Simulation summary

Formula; Space group; System; Functional; Remark; Result
In4 La1 Rh2 Y1; C2/m; external pressure of 4.5 GPa; DFT-r2SCAN; doubtful; smallest first-neighbour distance of rhodium 2.681 Å
Rh1 Ti5; C2/m; -; DFT-r2SCAN; -; "smallest first-neighbour distance of rhodium 2.610 Å; longest Rh bond length in the first coordination shell 3.338 Å"